{"compound": "otherwise adsorbate-free GaN(10-10) surface", "system": "reaction B(C2H5)3(g) + NH2* → NH(B(C2H5)2)* + C2H6(g) (exchange with a surface group; the two bonds swap partners) at a surface Ga atom, a neighbouring N bears H, 1.32 nm² cell", "method": "rev-vdW-DF2//r2SCAN+rVV10", "remark": "not checked against measurements", "adsorption energy before reaction (negative if bound) [eV]": -1.54, "reaction energy (from the separated reactants to the separated products) [eV]": -1.53, "reaction energy (from the separated reactants to the adsorbed products, before desorption) [eV]": -1.89, "desorption energy of the gaseous product [eV]": 0.36}
{"compound": "amorphous SiO2 with a free OH density of 1.4 nm⁻²", "system": "etch step (*O)3Si(OH) + HF(g) → (*O)2SiF(OH) + *OH (HF breaking the Si-O back bond, with a neighbouring group of the surface as the proton's relay), at the Si that starts bonded to O at 1.62, O at 1.64, O at 1.64 and O at 1.66 Å, whose 1.64 Å bond breaks, 1.45 nm² cell", "method": "HSE06-D3(BJ)//r2SCAN+rVV10 with a ωB97M-V cluster correction", "remark": "not checked against measurements; one patch of a glass that a learned potential made; one site of one small amorphous model; other bonds change too; the surface is metastable, as it has a lower form", "reaction energy (from the separated reactants to the product) [eV]": -1.06}
{"compound": "4H-silicon carbide", "system": "Mg incorporated on the Si sublattice adjacent to Mg incorporated on the Si sublattice, on the hexagonal site of Si and the quasi-cubic site of Si, net spin 3 μB at charge -1 and 2 μB at charge -2, in a metastable form at charge -2", "method": "HSE", "remark": "the spin is unsure; the pair isn't bound at some charges; the carrier changes its orbital on the way; such barriers missed their lab check, and real ones can be far lower", "Marcus capture barrier (electron capture at charge -1) [eV]": 1.98, "Marcus capture barrier (hole capture at charge -2) [eV]": 0.39}
{"compound": "a free-standing (101) film of 8 cation layers cut from polar orthorhombic (Pca21) HfO2", "system": "polar axis c, at +3% biaxial strain, with 1 × (OH⁻ added on the positive face and H⁺ added on the negative face) per 39 Å² cell", "method": "one-shot HSE06 on r2SCAN+rVV10 orbitals and geometries", "remark": "not checked against measurements; the bare film is only metastable", "energy change from the bare film (per pair of charges put on the faces, taking up H2O, negative if favorable) [eV]": -2.460}
{"compound": "interfacial Ge dangling bond (Si₂Ge back-bonds) at SiO2 on unstrained Si0.5Ge0.5(001)", "system": "0.9 Å into the Si0.5Ge0.5 from interface 1, total charge 0, reaction: Ge-H → bare Ge + H in a nearby bond", "method": "r²SCAN", "remark": "one path at one site in one model; the products have a lower arrangement; only H's modes are counted, with one too many at the saddle; the same calculation in HSE06 missed its lab check", "zero-point correction to the forward barrier (with hydrogen) [eV]": -0.031, "zero-point correction to the forward barrier (with deuterium) [eV]": -0.022, "zero-point correction to the reverse barrier (with hydrogen) [eV]": -0.037, "zero-point correction to the reverse barrier (with deuterium) [eV]": -0.026, "zero-point correction to the reaction energy (with hydrogen) [eV]": 0.006, "zero-point correction to the reaction energy (with deuterium) [eV]": 0.004}
{"compound": "reaction Cu(P(CH3)3)(Cp)* + H* → Cu(P(CH3)3)* + CpH* on Cu(111)", "method": "optB88-vdW//rev-vdW-DF2", "remark": "the same calculation in rev-vdW-DF2 missed its lab check; only an estimate, as no saddle converged", "activation barrier from the separately adsorbed reactants [eV]": 0.73}
{"compound": "In dangling bond (backed by two P and one O) with added OH near the interface of Al2O3 on In-terminated InP(001)", "system": "0.4 Å into the InP from interface 1, the upper cation-terminated (001) face of InP against Al2O3", "method": "HSE", "remark": "one site in one model; the site was built around H, so may be tight; a lower structure may be missing; the passivant also bonds to other atoms; not checked against measurements", "binding energy (positive if bound) relative to a free OH radical (charge 0 before and after) [eV]": 3.97, "binding energy (positive if bound) relative to a free OH radical (Fermi level at the CBM of InP) [eV]": 3.97}
{"compound": "a 6-atom In cluster on bare Ge(100), with buckled dimers (p(2×2))", "system": "lowest form found, unreacted with the surface", "method": "r2SCAN+rVV10", "remark": "this method missed its lab check; the flat form isn't level", "binding energy per atom against isolated adatoms (positive if bound) [eV]": 0.35, "energy to detach one atom as an isolated adatom [eV]": 0.31, "binding energy per atom against free atoms (positive if bound) [eV]": 2.88, "energy to split into adsorbed clusters of 4 and 2 atoms [eV]": 0.03, "energy to split into adsorbed clusters of 3 and 3 atoms [eV]": -0.01}
{"compound": "H2_ad → 2 H_ad on Mo(321) with a preadsorbed Br layer of 7.2 atoms nm⁻²", "system": "1.11 nm² cell", "method": "rev-vdW-DF2", "H-H distance in the transition state (breaking bond) [Å]": 1.17, "magnitude of the transition state's imaginary frequency (rigid slab) [cm-1]": 932, "net Bader charge on the adsorbate in the transition state [e]": -0.36, "zero-point correction to the forward barrier [eV]": -0.10}
{"compound": "B4 zinc oxide", "system": "Li incorporated on the Zn sublattice adjacent to Na incorporated on the Zn sublattice, charge -1, spin 1/2, about C1 symmetry, nucleus: Zn with 4 O at 1.95 to 1.99 Å, 1.99 Å from the atom with the most spin", "method": "r2SCAN on HSE06 geometries", "quadrupole coupling eQVzz/h of ⁶⁷Zn [MHz]": 10.7, "net spin on the atom (in its Voronoi cell) [electrons]": 0.012}
{"compound": "reaction Ir(hfac)(CO)2* + O* → Ir(CF3C(O)CC(CF3)O)(CO)2* + OH* on Ir(111) precovered with 5.0 O per nm²", "system": "1.61 nm² cell, hfac: hexafluoroacetylacetonate", "method": "rev-vdW-DF2", "remark": "this method missed its lab check on clean surfaces' barriers; the clean surface's cell may differ in width", "energy of the transition state less that on the clean surface, both relative to the gas [eV]": 1.10}
{"compound": "amorphous In-Ga-Zn oxide (In:Ga:Zn = 1:3:6)", "system": "O atom (bonded to 4 Zn; 3.91 Å from the defect) at interstitial H (charge -1; as H on metal; nearest metals Zn at 1.7 Å, Ga at 1.7 Å, Zn at 2.5 Å, Zn at 2.9 Å and Zn at 3.1 Å)", "method": "r²SCAN", "remark": "not checked against measurements; a learned potential made the glass; usually not the lowest form at this charge; without the cell's charged background, about 0.2 eV higher per unit of positive charge; with the core hole its sign may differ", "initial-state O 1s binding-energy shift (relative to its element's mean in the defect-free film) [eV]": -0.26, "initial-state O 1s binding-energy shift (relative to the same atom without the defect) [eV]": 0.03}
{"compound": "SiH3N(CH3)2(ads) → N(CH3)2(ads) + SiH3(ads) on Si-terminated MoSi2(112) (tetragonal phase) precovered with 8.1×10¹⁴ CO per cm²", "system": "1.24 nm² cell", "method": "r2SCAN+rVV10//rev-vdW-DF2", "remark": "the same calculation in rev-vdW-DF2 missed its lab check on clean surfaces' barriers; the layer has a lower arrangement that the search missed; the surface itself rearranges; counts from the reactant's rearranged layer; the top may be too high, as its layer is in a higher form than the reactant's; may include a further rebuilding of the surface", "energy of the transition state relative to the gas-phase reactant [eV]": 1.91}
{"compound": "sapphire (alumina)", "system": "Mg incorporated on the Al sublattice adjacent to Zr incorporated on the Al sublattice, charge +1, spin 1/2, about C1 symmetry, nucleus: Al with 6 O at 1.85 to 1.95 Å, 3.28 Å from the atom with the most spin", "method": "PBEsol on HSE06 geometries", "remark": "the sign means little, as η is near 1", "quadrupole coupling eQVzz/h of ²⁷Al [MHz]": 1.71}
{"compound": "boron arsenide (BAs)", "space_group": "F-43m, No. 216", "system": "in shear on (110) along [1-10], other stresses relaxed", "method": "RPBE", "true shear stress (at 21% shear strain) [GPa]": 17.6, "true shear stress (at 24.5% shear strain) [GPa]": 19.2, "true shear stress (at 28% shear strain) [GPa]": 20.3, "true shear stress (at 31.5% shear strain) [GPa]": 21.2, "true shear stress (at 35% shear strain) [GPa]": 21.7, "true shear stress (at 38.5% shear strain) [GPa]": 22.1}
{"compound": "2H-aluminum nitride", "system": "Mg incorporated on the Al sublattice adjacent to Mg incorporated on the Al sublattice, charge +1, spin 3/2, about C1 symmetry, nucleus: N with 2 Al at 1.87 to 1.88 Å and 2 Mg at 2.05 to 2.09 Å, with the most spin", "method": "PBEsol on HSE06 geometries", "remark": "not a gapped ground state in this method", "isotropic ¹⁴N hyperfine coupling a [MHz]": 3.00, "axial ¹⁴N hyperfine coupling b (A∥ = a + 2b) [MHz]": 6.30, "quadrupole coupling eQVzz/h of ¹⁴N [MHz]": 3.07, "net spin on the atom (in its Voronoi cell) [electrons]": 0.521}
{"compound": "tungsten trioxide (WO3)", "space_group": "P21/c, No. 14", "system": "Mn at an interstitial site, with the pure elements as reservoirs", "method": "r2SCAN with HSE06 band edges", "remark": "a lower state may be missing; not checked against measurements", "formation energy with Fermi level in mid gap [eV]": -4.95, "most stable charge with Fermi level in mid gap [e]": 4}
{"compound": "bare NiSi(010), in the setting Pnma, whose b is the shortest axis", "system": "surface Si atom (bonded to 4 Ni, and to S of the adsorbate; level with the adsorbate-free surface's top heavy atom) beside reacted BuSH (split into C4H9S (on Si) and H (on Si)), coverage 0.89 per nm²", "method": "RPBE ΔSCF on r2SCAN+rVV10 geometries", "remark": "its lab check passed, but had no case like this; the thin slab distorts; the surface is metastable, as it has a lower form; other products may be lower", "core-level Si 2p3/2 binding energy (from the Fermi level, calibrated to one measured line) [eV]": 99.54, "core-level Si 2p3/2 binding-energy shift (relative to the substrate's own line) [eV]": -0.14}
{"compound": "niobium interstitial embedded in the layer of an unsupported 2H-WS2 monolayer", "method": "r2SCAN+rVV10", "remark": "the same atoms are lower as another defect; such values missed their lab check", "transition level above valence band (+1/0) [eV]": 0.26, "transition level below conduction band (+1/0) [eV]": 1.72, "transition level relative to the vacuum level (+1/0) [eV]": -5.70, "transition level above valence band (0/-1) [eV]": 1.21, "transition level below conduction band (0/-1) [eV]": 0.76, "transition level relative to the vacuum level (0/-1) [eV]": -4.74}
{"compound": "tetragonal (P42/nmc) Hf0.5Zr0.5O2 with Ga on 9.38% of the cation sites and P on 9.38% of the cation sites", "system": "stress-free, one quasi-random Hf13Zr13Ga3P3O64 cell", "method": "HSE", "remark": "the same calculation in r2SCAN+rVV10 missed its lab check; the tetragonal cell is distorted, and is tetragonal only on average", "mean static permittivity (at fixed strain)": 28.9, "lowest principal static permittivity (at fixed strain)": 22.9, "middle principal static permittivity (at fixed strain)": 24.4, "highest principal static permittivity (at fixed strain)": 39.3}
{"compound": "Si0.5Ge0.5(001)-(2×1) at the Si in-plane lattice parameter (ε = −2.0%), otherwise clean", "system": "reaction SnH2* → SnH* + H* (decomposition of an adsorbed fragment; the group's H moves to a surface Ge atom that is bonded to its site) bridging neighbouring atoms of two dimers in one row (Si and Si), 2.36 nm² cell", "method": "HSE06-D3(BJ)//r2SCAN+rVV10", "remark": "r2SCAN+rVV10 missed its lab check on barriers; a state with two lone dangling bonds may have a lower, spin-polarized form; one random arrangement of the alloy", "activation barrier [eV]": 0.63, "reverse barrier [eV]": 0.71}
{"compound": "the reaction CH3CH2OH* → CH3CHOH* + H* on Ru(0001) precovered with 1.9 (MeCp) per nm²", "system": "1.59 nm² cell", "method": "rev-vdW-DF2", "remark": "this method missed its lab check on clean surfaces' barriers; the clean surface's cell may differ in width", "energy of the transition state less that on the clean surface, both relative to the gas [eV]": 0.35}
{"compound": "Zn2SnO4 (P4122) containing 7.7×10²⁰ cm⁻³ substitutional Si on Zn sites (3.12% site fraction)", "system": "periodic array of neutral dopants, site beside 4 O, at the undoped r2SCAN lattice, site symmetry 2, no spin-orbit coupling", "method": "TASK on r2SCAN geometries", "remark": "the same calculation in HSE06 missed its lab check; another form is close in energy, and other methods may prefer it", "calculated change in the band gap on doping (between the host-like band edges) [eV]": -0.147}
{"compound": "polar Pca2₁ phase of HfO2 with 6.25 cat.% La and compensating vacancies on 1.56% of O sites", "system": "(111) film at +1% biaxial strain, one quasi-random Hf30La2O63 cell, uniform polarization reversal with the polar and spacer layers swapping roles", "method": "LDA", "remark": "not checked against measurements", "energy of the reversed state relative to the start, with the dopants left in place [meV per formula unit]": 26.4, "spontaneous polarization (half the charge switched along c) [μC/cm²]": 45.8}